{"formula": "Cl diffusion along the coincidence interface of Cu(111) with Ta-terminated rock-salt TaN(111)", "case": "coincidence-site match of 13:9 surface cells, θ = 13.9°, TaN strain -2.3%, -2.3%", "xc": "DFT (r2SCAN)", "remark": "this method missed its lab check; an idealized interface", "Cl_Cu–V_Cu pair migration barrier along [-101] [eV]": 2.01, "Cl_Cu–V_Cu pair migration barrier along [1-21] [eV]": 2.01}